Computed values

Crystal; Space group; Case; Theory; Remark; Effective mass of electrons [mₑ]
K2PtC2; P-3m1, trigonal; -; PW91+SOC; -; 0.25
La2Y2Lu2O9; P3m1; +2.4% uniaxial strain along [0001], other dimensions held; DFT-r2SCAN; -; 1.96
LiBaLaTeO6; F-43m; -; r²SCAN+D4; -; 1.61
LaLuS3; P21/m, monoclinic; -; DFT-PBE; -; 0.62
Mn2PI; Cm, monoclinic; [100] axis strained by -3%, remaining dimensions unchanged; DFT-PBE; doubtful; 0.55
TiSiO4; P2, monoclinic; -; revPBE; doubtful; 5.46
In2GaAl3N6; Cm, monoclinic; ε_biax = +0.75% in the (001) plane; PBE+D3; -; 0.18
YNbO4; P-4m2, tetragonal; -; rSCAN; doubtful; 0.68